DFT results

r2SCAN+rVV10 predicts that a free-standing (112) film of 8 cation layers cut from tetragonal (P42/nmc) HfO2 (indexed on a 3.6 × 3.6 × 5.2 Å cell, with 1 × (3 O replaced by 2 N) on each face per 36 Å² cell) (remark: not checked against measurements; the film left that phase as it relaxed, and what it became depends on the search) has an average bond length d$_{avg}$ of O coordinated to 3 metal atoms at the surface with higher E$_{vac}$ of 2.13 Å and an average Bader charge of 3-fold cation-coordinated oxygen at the higher-vacuum-level surface of -1.33 e.
transition-state theory on rev-vdW-DF2//r2SCAN+rVV10 gives the etch step *Mo + *F → MoF(g) (the Mo is an adatom, and takes F from the terrace) on Mo(110) with a terrace F coverage of 0.9 nm⁻² (surface area of 1.12 nm² per cell) (remark: not checked against measurements; a higher saddle may lie on the way; the products lie above the transition state) a base-10 logarithm of the rate constant over the barrier, in s⁻¹, at 25 °C of 6.1, a base-10 logarithm of the rate constant over the barrier, in s⁻¹, at 250 °C of 9.1 and a base-10 logarithm of the rate constant over the barrier, in s⁻¹, at 600 °C of 10.7.
HSE06 on r2SCAN geometries gives a Zn atom (bonded to 4 O at 1.89 to 2.10 Å) in amorphous InGaZnO4 of low density (5.24 g/cm³) (defect-free, quenched sample 7) (remark: such values missed their lab check; a learned potential made the glass) a C_Q(⁶⁷Zn) of 26.1 MHz.
CCSD(T)//ωB97X-D3(BJ) gives the reaction MoH$_{2}$Cl(g) + e⁻ → MoH$_{2}$⁻(g) + Cl(g) (remark: not checked against measurements) a thermochemical threshold at 0 K of 2.84 eV.
GGA-PBEsol gives the band of the O-H stretch of hydrogen-bonded OH bonded to two Al and Hf (2 modes per cell) at the reacting site after the step O-H* + Hf(MeCp)2Me(OMe) → O-Hf(MeCp)2(OMe)* + CH4 on hydroxylated α-Al2O3(0001), with 15.3 bridging OH per nm² (1.4 nm² cell) (remark: not checked against measurements; the product may have lower forms) an infrared band strength per cell for out-of-plane polarisation of 130 km/mol.
optB88-vdW//r2SCAN+rVV10 gives the reaction [CH3O3S]* + MoCl5 → Cl* + [CH3O3S]MoCl4 at a full inhibitor layer of methanesulfonic acid (bound by MeSO3H + OH* → CH3SO3* + H2O; 3.4 per nm²) on OH-terminated amorphous SiO$_{2}$ (4.1 OH nm⁻²) (A = 1.45 nm² per cell) (remark: not checked against measurements; one patch of a glass that a learned potential made; the slab has a lower form) a final-state energy with products adsorbed, relative to reactants at infinite separation of -0.60 eV and a net reaction energy with reactants and products at infinite separation of 0.40 eV.
HISS gives a vacancy of O next to interstitial H in bixbyite In2O3 [Ia-3] (net spin 1 μB at charge +2 and 0 μB at charge +1, in a metastable form at charge +2) (remark: one charge is never the lowest (negative U); the pair isn't bound at some charges; one vibration describes it poorly; from an extrapolated curve; such barriers missed their lab check, and real ones can be far lower) a Marcus barrier height for electron trapping at the defect with charge +2 of 0.04 eV.
rev-vdW-DF2 gives the reaction cyclo[CH2CH2CH2CH2CH2CH]* → cyclo[CH2CH2CH2CH2CHCH]* + H* on Ru(0001) (remark: this method missed its lab check) an activation barrier relative to the adsorbed reactant of 0.29 eV.
ωB97M-V//r2SCAN+rVV10 predicts that atomic Cl adsorbed on bare AlN(10-10) (coverage 1.08 per nm²) (remark: not checked against measurements) has an adsorbate binding energy E$_{b}$ (more negative = stronger binding) of -2.99 eV and a ΔE$_{ads}$ relative to ½ Cl$_{2}$(g) of -1.74 eV.
r2SCAN+rVV10 gives a Cl atom (in Cl3In; bonded to In, and to Si of the surface) of reacted InCl3 (inserted into a surface Si-Si bond) on Si(100)-(2×1) with the dangling bond of every dimer atom saturated by one H (0.85 nm⁻² coverage) (remark: other products may be lower) a bonded Cl–In distance of 2.73 Å, a d(Cl–Si_surf) of 2.12 Å and a z − z(top heavy atom of the adsorbate-free surface) of 2.0 Å.
HSE06 on r2SCAN geometries gives an In atom (bonded to 6 O; to 5 O without the defect; 2.73 Å from the defect) at interstitial H (charge +1; as a hydroxyl; nearest metals Ga at 2.4 Å, In at 2.7 Å, Ga at 2.8 Å, Ga at 3.0 Å and In at 3.2 Å) in amorphous In-Ga mixed oxide with a molar In-to-Ga ratio of 2:1 (remark: such values missed their lab check, which had only other elements; a learned potential made the glass; the sign means little, as η is near 1) a ¹¹⁵In quadrupolar coupling constant C_Q of -271 MHz.
r2SCAN+rVV10 gives cubic zinc-blende Al$_{0.75}$Sc$_{0.25}$N with 8.33% of the cations substituted by La (fully relaxed Al$_{32}$Sc$_{12}$La$_{4}$N$_{48}$ supercell, one special quasi-random structure) (remark: not checked against measurements) a unit-cell dimension a of 4.583 Å.